At the r2SCAN meta-GGA level, the (010) facet of ordered Ta0.5Nb0.5Au (#35) (4.2 Å thick film) shows an average nearest-neighbor distance of 2.781 Å, a slab thickness between the outermost nuclei of 2.276 Å and a minimum atomic pair distance r_min of 2.685 Å.